At the r2SCAN level, the Se 3d core level of SeS2 in P1 (reference: 2H-NbSe2, in space group 194) shows a core-level-to-VBM binding energy difference of 54.49 eV, a shift in binding energy of 1.39 eV, an initial-state component of the XPS chemical shift of 0.66 eV and a final-state screening contribution to the chemical shift of 0.73 eV.

At the HSE06 level, the Ba 3d5/2 photoelectron line of BaTeF6 in Fdd2 shows a core-level-to-VBM binding energy difference of 772.43 eV.

According to r²SCAN+U, the O 1s core level of LaNiIrO6 in P312 has a core-level-to-VBM binding energy difference of 527.97 eV.

At the HSE06 level, the O 1s photoelectron line of alpha-B6O shows a core-level-to-VBM binding energy difference of 531.57 eV.

At the r²SCAN+U level, the Mn 2p3/2 photoelectron line of BiMnVO5 in P-1 shows a core-level-to-VBM binding energy difference of 642.22 eV.

At the r2SCAN level, the Ga 2p photoelectron line of β-GaN (reference: gallium, in space group 64) shows a core-level-to-VBM binding energy difference of 1115.63 eV, a shift in binding energy of -0.77 eV, an initial-state component of the XPS chemical shift of -2.25 eV and a final-state screening contribution to the chemical shift of 1.48 eV.

According to HSE06, the Al 2p3/2 core level of ScAl7N8 in Cm has a core-level-to-VBM binding energy difference of 70.76 eV.

At the HSE06 level, the Si 2p3/2 photoelectron line of chalcopyrite ZnSiAs2 in I-42d shows a core-level-to-VBM binding energy difference of 99.89 eV.